trigonal MoSe₂Te₂W (P3m1, #156), +1.5% [11-20] uniaxial strain, lateral dimensions fixed by RPBE (remark: doubtful) => mean electron mass 0.59 m_e
rhombohedral Hf₄S₇Se (R3m, #160) by BLYP => mean electron mass 0.35 m_e
CuI, isolated sheet by PBEsol => mean electron mass 0.34 m_e
Sr2ZrHfO6 (Pmm2) by SCAN => mean electron mass 0.60 m_e
tetragonal Al₃GaIn₂P₆ (P-4m2, #115), under biaxial strain of -3% in the (110) plane, other dimensions fixed by r2SCAN => mean electron mass 0.34 m_e
rhombohedral Al₆O₁₂W (R-3, #148) by MS2 (remark: doubtful) => mean electron mass 6.38 m_e
perovskite BiO₃Sr, (001) in-plane biaxial strain of +1.5% by PBEsol => mean electron mass 0.38 m_e
hexagonal C₂SiTi (P6₃mc, #186), (11-20) in-plane biaxial strain of +0.8% by SCAN => mean electron mass 0.69 m_e
orthorhombic CaCo₂O₄ (Pmmn, #59) by r²SCAN+rVV10 (remark: doubtful) => mean electron mass 1.09 m_e
orthorhombic GePbSSe (Pmc2₁, #26), under biaxial strain of -1.5% in the (010) plane, other dimensions fixed by PBEsol (remark: doubtful) => mean electron mass 0.20 m_e
rhombohedral Li₂NbO₆Ta (R3, #146), (0001) in-plane biaxial strain of +0.8% by LAK (remark: doubtful) => mean electron mass 1.77 m_e
orthorhombic Cd₄SeTe₃ (Pmm2, #25), under biaxial strain of -4.5% in the (100) plane, other dimensions fixed by r²SCAN+rVV10 => mean electron mass 0.10 m_e
monoclinic MoSe₆Te₂W₃ (Pm, #6), (001) in-plane biaxial strain of -2.4% by GLLB-SC (remark: doubtful) => mean electron mass 0.42 m_e
NaH4BO4 (P21/c), at 1 GPa by PBE+D3(BJ) => mean electron mass 0.54 m_e
trigonal GeSSe (P3m1, #156) by r2SCAN (remark: doubtful: the gap is so narrow that the bands may be inverted) => mean electron mass 0.28 m_e
NaLiTa2O6 (Pmm2) by r²SCAN+rVV10 => mean electron mass 0.49 m_e
ScAlN2 (Cm), -1.5% uniaxial strain along [001] by PBE => mean electron mass 1.02 m_e
21R-CSi (R3m, #160), (0001) in-plane biaxial strain of +1.6% by PBEsol => mean electron mass 0.42 m_e; vs experiment: unstrained CSi (phase not stated): electron mass = 0.6 m_e (mean value)
tetragonal O₆Pb₂TiZr (P4/mmm, #123), at 4.5 GPa by PBEsol (remark: doubtful) => mean electron mass 0.74 m_e
orthorhombic SiSe2 (Ibam), +1.5% biaxial strain in the (001) plane by LDA (remark: doubtful: it relaxed to a cell whose proportions differ from the given one's by over 8%) => mean electron mass 0.52 m_e
orthorhombic MoSe₄Te₄W₃ (Pmm2, #25), +2% [001] uniaxial strain, lateral dimensions fixed by PBE+D3(BJ) (remark: doubtful) => mean electron mass 0.48 m_e
monoclinic GeO₄Si (P2₁/c, #14), +2% [001] uniaxial strain, lateral dimensions fixed by PBEsol => mean electron mass 0.32 m_e
AlIn3P4 (P-43m) by r2SCAN => mean electron mass 0.14 m_e
cubic Cl₆CsRbSn (F-43m, #216) by PBE => mean electron mass 0.62 m_e
rhombohedral AsBeK₄P (R3m, #160) by GLLB-SC => mean electron mass 0.36 m_e
HgMnF4 (P-43m) by revPBE (remark: doubtful: the gap is so narrow that the bands may be inverted) => mean electron mass 0.26 m_e
BiOI (Pnma) by r²SCAN+D3(BJ) => mean electron mass 0.49 m_e
orthorhombic AlB₂N₃ (Cmc2₁, #36) by GLLB-SC => mean electron mass 0.88 m_e
orthorhombic GeN₈Si₂Sn₃ (Imm2, #44) by LDA => mean electron mass 0.19 m_e
HfSiO4 (Ima2) by AM05 => mean electron mass 2.22 m_e
cubic Ba₂O₆SnZr (Fm-3m, #225) by rev-vdW-DF2 => mean electron mass 0.45 m_e
monoclinic Ag₂CO₃ (C2/c, #15) by PBE => mean electron mass 0.93 m_e